First-principles data

surface reaction MoOI₂_ads → MoOI_ads + I_ads on single-crystal Mo(111) by harmonic transition-state theory on rev-vdW-DF2 (remark: this method missed its lab check on barriers) => log10(k_rev/s⁻¹) at 300 °C, per site at unit coverages 9.5